First-principles data

compound  space group  theory  result
Ag3 Ce1 F8  R-3m  DFT (r2SCAN)  volume 14.3 Å³ per atom
Zr2Ta3Ru  P63/mmc  DFT (r2SCAN)  shear modulus 75.2 GPa; Young's modulus 198 GPa; Poisson ratio 0.32; density 11.9 g/cm³; hydrostatic bulk modulus 179 GPa; universal anisotropy index 0.09
TiRhCu  Pnma, no. 62  DFT (r2SCAN)  nearest neighbours (Ti–Rh) 2.55 Å; nearest neighbours (Cu–Cu) 2.58 Å
SrCaPdPt  Amm2, no. 38  DFT (r2SCAN)  elastic constant (C11) 83.8 GPa; elastic constant (C12) 37.3 GPa; elastic constant (C13) 48.4 GPa; elastic constant (C22) 72.0 GPa; elastic constant (C23) 34.3 GPa; elastic constant (C33) 87.2 GPa
Lu<sub>4</sub>MnS<sub>7</sub>  Cm, no. 8  DFT (r2SCAN)  energy of formation -2.08 eV per atom
HfAsS  Immm  DFT (r2SCAN)  plasma frequency 1.95 eV; rms Fermi velocity 4.06 ×10⁵ m/s; resistivity times mean free path 58.4 ×10⁻¹⁶ Ω m²; lowest plasma frequency 0.86 eV; highest plasma frequency 3.05 eV; resistivity times mean free path along best axis 25.2 ×10⁻¹⁶ Ω m²
BaLa<sub>2</sub>Ni<sub>4</sub>Ga<sub>2</sub>  C2/m, no. 12  DFT (r2SCAN)  unscreened plasma energy of free electrons 2.93 eV; least unscreened plasma energy over polarisations 2.22 eV; lowest plasmon 11.68 eV; plasmonic quality −ε1/ε2 at 633 nm 0.05; sunlight absorbed by an opaque piece 43 %; daylight through a 10 nm film 26 %
Li<sub>2</sub>ScSbSe<sub>4</sub>  P2/m, no. 10  DFT (r2SCAN)  mean Bader basin volume (Li) 4.1 Å³; mean Bader basin volume (Sc) 11.0 Å³; mean Bader basin volume (Sb) 20.7 Å³; mean Bader basin volume (Se) 34.1 Å³
C8H16N2O8S2  P21/c  r2SCAN+rVV10  electrons per atom (filled shells, N 2p) 3.2; band centre from the valence band top (filled shells, N 2p) -6.27 eV; electrons per atom (filled shells, S 3p) 1.3; band centre from the valence band top (filled shells, S 3p) -6.14 eV
Y<sub>2</sub>Ni<sub>3</sub>CuSn<sub>4</sub>  P-4m2, no. 115  DFT (r2SCAN)  electrons per atom (filled shells, Y 4d) 2.1; band centre from the Fermi level (filled shells, Y 4d) -2.35 eV; electrons per atom (filled shells, Ni 3d) 9.0; band centre from the Fermi level (filled shells, Ni 3d) -1.89 eV; electrons per atom (filled shells, Cu 3d) 9.7; band centre from the Fermi level (filled shells, Cu 3d) -3.43 eV
Ni<sub>2</sub>PdPt<sub>2</sub>  C2/m, no. 12  DFT (r2SCAN)  sizes of spin moments (with spin-orbit coupling, Ni) 0.97 μB; sizes of spin moments (with spin-orbit coupling, Pd) 0.28 μB; sizes of spin moments (with spin-orbit coupling, Pt) 0.36 μB; net spin moment (with spin-orbit coupling) 2.75 μB per formula unit
CoNi<sub>3</sub>As<sub>2</sub>  Ibam, no. 72  DFT (r2SCAN)  energy of formation -0.18 eV per atom
RbInS<sub>2</sub>  C2/c, no. 15  r2SCAN+rVV10 shifted to the HSE06 gap  refractive index at long wavelengths 2.06; electronic permittivity 4.24; refractive index at 589 nm 2.15; birefringence at long wavelengths 0.003; birefringence at 589 nm 0.012; Abbe number 16
Au<sub>3</sub>Zn<sub>13</sub>  Amm2, no. 38  DFT (r2SCAN)  absorption of a small sphere in water (400 to 700 nm) 8.8 μm²/μm³; absorption of a small sphere in water (700 to 1350 nm) 1.1 μm²/μm³
Ti<sub>2</sub>Ni<sub>2</sub>SnSb  I-42d, no. 122  DFT (r2SCAN)  mean Bader charge (Ti) 1.38 e; mean Bader charge (Ni) -1.00 e; mean Bader charge (Sn) -0.30 e; mean Bader charge (Sb) -0.46 e
Rb<sub>2</sub>Cu(SO<sub>4</sub>)<sub>2</sub>·6H<sub>2</sub>O  P2<sub>1</sub>/c, no. 14  DFT (r2SCAN)  nearest neighbours (H–O) 0.98 Å; nearest neighbours (S–O) 1.47 Å; nearest neighbours (Cu–O) 1.94 Å; nearest neighbours (Rb–O) 2.95 Å
K<sub>2</sub>Cd<sub>3</sub>Ge<sub>2</sub>S<sub>8</sub>  C2, no. 5  r2SCAN+rVV10  calculated band gap 2.24 eV
sodium metathioborate (NaBS<sub>2</sub>)  R-3c, no. 167  DFT (r2SCAN)  mean Bader basin volume (Na) 10.3 Å³; mean Bader basin volume (B) 4.2 Å³; mean Bader basin volume (S) 33.7 Å³
Ca<sub>2</sub>BN<sub>2</sub>H  Pnma, no. 62  DFT (r2SCAN)  gap slope with pressure -18.9 meV/GPa; calculated gap slope with log volume 1.36 eV; calculated least direct gap slope with log volume 0.40 eV; hydrostatic bulk modulus 72.2 GPa
Mg<sub>4</sub>PdGa<sub>3</sub>  P4/mmm, no. 123  DFT (r2SCAN)  width of hyperbolic range 0.00 eV; mean interband ε2 from 800 to 2500 nm 48
BaPd<sub>3</sub>Au<sub>2</sub>  P6/mmm, no. 191  DFT (r2SCAN)  states at the Fermi level per eV per atom of its element (Ba 5d) 0.11; states at the Fermi level per eV per atom of its element (Pd 4d) 0.69; states at the Fermi level per eV per atom of its element (Au 5d) 0.17
Na2Al2Se3S  C2  r2SCAN+rVV10  mean Bader charge (Na) 0.86 e; mean Bader charge (Al) 2.27 e; mean Bader charge (Se) -1.55 e; mean Bader charge (S) -1.61 e
Li<sub>2</sub>Cr<sub>3</sub>WO<sub>8</sub>  Cc, no. 9  r2SCAN+U  mean electron mass 11.00 electron masses
Y<sub>3</sub>Pt<sub>2</sub>Si<sub>4</sub>  C2/m, no. 12  DFT (r2SCAN)  energy of formation -1.15 eV per atom